According to r2SCAN+rVV10, the neutral zinc vacancy in monoclinic MgZn₂Te₃ (space group #9) has a change of the net moment by a vacancy of 0.00 μB.
According to DFT-HSE06, the neutral oxygen vacancy in orthorhombic perovskite ZnGeO₃ has a change of the net moment by a vacancy of 0.00 μB.
According to DFT-r2SCAN, the neutral oxygen vacancy in monoclinic SrCoRuO₅ (space group #15) has a change of the net moment by a vacancy of 0.00 μB.
At the DFT-r2SCAN level, the neutral platinum vacancy in tetragonal PtS (space group #84) shows a change of the net moment by a vacancy of 0.00 μB.
According to r2SCAN+rVV10, the neutral tungsten vacancy in orthorhombic YWN₂ (space group #62) has a change of the net moment by a vacancy of 0.00 μB.
According to r2SCAN+rVV10, the neutral silver vacancy in triclinic Ag₂HgGeTeS₃ (space group #1) has a change of the net moment by a vacancy of 0.00 μB.
According to DFT-r2SCAN, the neutral gallium vacancy in orthorhombic PtZnGa (space group #62) has a change of the net moment by a vacancy of 0.00 μB.
At the DFT-r2SCAN level, the neutral nitrogen vacancy in triclinic Hf₇N₈ (space group #2) shows a change of the net moment by a vacancy of 0.00 μB.